DFT results

| formula | symmetry | system | functional | tin isomer shift referenced to SnO2 or CaSnO3 [mm/s] | quadrupole splitting (QS) at the Sn site [mm/s] | Sn-site V_zz [×10²¹ V/m²] | asymmetry parameter of the electric field gradient at Sn |
|---|---|---|---|---|---|---|---|
| Y6SnP2Te3 | C2/m | 119Sn Mössbauer spectrum | r2SCAN+rVV10 | 1.90 | -0.12 | 1.27 | 0.86 |
| Hf2ZrSn | P4/mmm | 119Sn Mössbauer spectrum | DFT-r2SCAN | 1.40 | -0.12 | 1.46 | 0.00 |
| ZrPtSn | P63mc, hexagonal | Sn-119 Mossbauer data | DFT-r2SCAN | 1.45 | -0.76 | 9.14 | 0.00 |
| KSnMoF6 | P3, trigonal | Sn-119 Mossbauer data | DFT-r2SCAN | 4.05 | 1.09 | -13.1 | 0.00 |